{"compound": "uptake of one H2O molecule by [SiF2(OH)2](aq) yielding [SiF2(OH)3]⁻(aq) plus H⁺(aq)", "method": "DLPNO-CCSD(T)/CBS//B3LYP-D4 plus ωB97M-V/SMD solvation with no outer waters and a literature proton hydration energy", "remark": "the same calculation in ωB97M-V/SMD missed its lab check; the method's mean absolute error on like measurements is 4.4 log units", "pKa at 25 °C": 5.6}